* Al2ZnGeO6 (R3), on the lattice of Sc2ZnGeO6: hybrid DFT (HSE06) average nearest-neighbour interatomic distance 1.967 Å, average nearest-neighbor distance at the 6-coordinate Al site 2.039 Å
* InBr$_2$Cl (P1): DFT-LDA heat of formation -1.26 eV/atom